| Formula | Case | Functional | Remark | Calculated energy band gap (counting any defect levels) [eV] |
|---|---|---|---|---|
| non-polar orthorhombic Hf0.75Zr0.25O2 (space group Pbcn) doped with 6.25 cat.% Sc and charge-balanced by oxygen vacancies on 1.56% of oxygen sites | stress-free, one quasi-random Hf23Zr7Sc2O63 cell | HSE06 on r2SCAN+rVV10 geometries | not checked against measurements | 5.3 |